Computed values

We ran r2SCAN on a neutral S_Pt center in PtSbS (space group P213, no. 198) (periodic cell with 24 atoms) and found that its electronic density of states near the Fermi level (within about 0.4 eV) is 0.414 states/eV per atom. When As substituting for P (9-fold site) in MgCo6P4 (space group P-6m2) (1 in 12) is calculated with PBEsol, the electronic density of states near the Fermi level (within about 0.4 eV) is 0.582 states/eV per atom. When MgCdCuZn3O6 (space group P3, no. 143) is calculated with r2SCAN, the electronic density of states near the Fermi level (within about 0.4 eV) is 0.256 states/eV per atom, the spin polarization near the Fermi level is -97.09 %, the maximum local spin moment is 0.646 μ_B and the ΔH_mix relative to MgCd2Zn3O6 (P31m) and MgCu2Zn3O6 (P31m) is 14.77 meV atom⁻¹. We ran HISS on a neutral Pd interstitial in BaPdBiSb (space group P21/m) (32-atom cell) and found that its electronic density of states near the Fermi level (within about 0.4 eV) is 0.304 states/eV per atom. We ran vdW-DF2 on a neutral V_Pt center in ScHf2Pt2 (space group P4/mbm, no. 127) (periodic cell with 30 atoms) and found that its electronic density of states near the Fermi level (within about 0.4 eV) is 1.059 states/eV per atom. When Ba2Au4AgGa3 (space group P-4m2, no. 115) is calculated with PBEsol, the electronic density of states near the Fermi level (within about 0.4 eV) is 0.485 states/eV per atom. When a Mn_Ir center (site 1 of 2) in TaIr (space group Pmma, no. 51) (site fraction 1/12) is calculated with r2SCAN-L, the electronic density of states near the Fermi level (within about 0.4 eV) is 0.816 states/eV per atom. We ran r2SCAN on a neutral Ga_Ag center in Ag2Ga3Al6 (space group R-3m, no. 166) (periodic cell with 44 atoms) and found that its electronic density of states near the Fermi level (within about 0.4 eV) is 0.316 states/eV per atom. We ran TM on SrAu2ZnGa (space group I-4m2, no. 119) and found that its electronic density of states near the Fermi level (within about 0.4 eV) is 0.470 states/eV per atom. When a Pb_Sn center in ZrRhSn (space group P-62c, no. 190) (site fraction 1/12) is calculated with optB88-vdW, the electronic density of states near the Fermi level (within about 0.4 eV) is 0.425 states/eV per atom. When a Ge_Ga center in In3GaBi4 (space group P-43m, no. 215) (site fraction 1/4) is calculated with r2SCAN+SOC, the electronic density of states near the Fermi level (within about 0.4 eV) is 0.372 states/eV per atom. We ran LDA on B substituting for C (next to 4 Ge) in SnGe5C2 (space group Cm) (1 in 8) and found that its electronic density of states near the Fermi level (within about 0.4 eV) is 0.082 states/eV per atom. We ran r2SCAN+rVV10 on an Al_Ga center (next to 6 Cr, 4 Ga and 4 Mn) in Cr3MnGa2 (space group P4mm, no. 99) (site fraction 1/8) and found that its electronic density of states near the Fermi level (within about 0.4 eV) is 0.710 states/eV per atom. When a neutral V_Zn center (6-fold site) in SrZn2In (space group R3m, no. 160) (periodic cell with 32 atoms) is calculated with r2SCAN, the electronic density of states near the Fermi level (within about 0.4 eV) is 0.471 states/eV per atom. When Cu5Si2S7 (space group P1, no. 1) is calculated with rMS-RPBEl, the electronic density of states near the Fermi level (within about 0.4 eV) is 0.437 states/eV per atom. When a P_V center in mcbirneyite (Cu3V2O8) (site fraction 1/4) is calculated with PBEsol, the electronic density of states near the Fermi level (within about 0.4 eV) is 0.256 states/eV per atom, the spin polarization near the Fermi level is -22.43 %, the net μ_spin per cell is 3.905 μ_B and the maximum local spin moment is 0.588 μ_B. When Sc2PtPd (space group P4/mmm, no. 123) is calculated with PBEsol, the electronic density of states near the Fermi level (within about 0.4 eV) is 0.669 states/eV per atom. When a neutral C_i center in Au4Al3 (space group I4/mmm, no. 139) (periodic cell with 35 atoms) is calculated with HSE06, the electronic density of states near the Fermi level (within about 0.4 eV) is 0.192 states/eV per atom. We ran MS-B86bl on Y2InGaAl4 (space group P4/mmm, no. 123) and found that its electronic density of states near the Fermi level (within about 0.4 eV) is 0.336 states/eV per atom. When a neutral H_i center in Y8CTe3S3 (space group R-3m, no. 166) (periodic cell with 30 atoms) is calculated with HSE12s, the electronic density of states near the Fermi level (within about 0.4 eV) is 0.343 states/eV per atom. When a Sn_Ta center in TaS2 (space group R-3m, no. 166) (site fraction 1/8) is calculated with TM, the electronic density of states near the Fermi level (within about 0.4 eV) is 0.468 states/eV per atom. When TaSnS3Se (space group P3m1) is calculated with HSE12, the electronic density of states near the Fermi level (within about 0.4 eV) is 0.216 states/eV per atom. We ran r2SCAN on a neutral V_Pt center (next to 4 Ge) in NbPtGe (space group P21/m, no. 11) (periodic cell with 36 atoms) and found that its electronic density of states near the Fermi level (within about 0.4 eV) is 0.538 states/eV per atom. When a Sc_Ti center in TiTaWAl (space group F-43m, no. 216) (site fraction 1/8) is calculated with PBEsol, the electronic density of states near the Fermi level (within about 0.4 eV) is 0.551 states/eV per atom. When Hf4Ir3Cu (space group Pmm2, no. 25) is calculated with r2SCAN, the electronic density of states near the Fermi level (within about 0.4 eV) is 0.572 states/eV per atom. We ran HSE06 on a Ge_Sn center (site 3 of 3) in Ca2Ag3AlSn4 (space group C222, no. 21) (site fraction 1/12) and found that its electronic density of states near the Fermi level (within about 0.4 eV) is 0.183 states/eV per atom. We ran AM05 on a Ga_Ir center in L10 VIr (25% Ga doping) and found that its electronic density of states near the Fermi level (within about 0.4 eV) is 0.950 states/eV per atom. When a neutral Al_i center in ZrIn2Al (space group I4/mmm, no. 139) (periodic cell with 36 atoms) is calculated with r2SCAN, the electronic density of states near the Fermi level (within about 0.4 eV) is 0.258 states/eV per atom. When Mn substituting for Ti (14-fold site) in Ti5Ni3 (space group P4/mmm) (1 in 20) is calculated with PBEsol, the electronic density of states near the Fermi level (within about 0.4 eV) is 1.074 states/eV per atom. We ran PBEsol on a Ni_Co center in CoAl11 (space group P-3m1, no. 164) (site fraction 1/4) and found that its electronic density of states near the Fermi level (within about 0.4 eV) is 0.483 states/eV per atom and its spin polarization near the Fermi level is -4.79 %. We ran HSE06 on a Pb_Ge center (next to 5 Ni and 4 Pt) in PtNi3Ge2 (space group P4mm, no. 99) (site fraction 1/8) and found that its electronic density of states near the Fermi level (within about 0.4 eV) is 0.209 states/eV per atom. When an Al_Ge center in ScAgGe (space group P-6m2, no. 187) (site fraction 1/12) is calculated with r2SCAN, the electronic density of states near the Fermi level (within about 0.4 eV) is 0.267 states/eV per atom.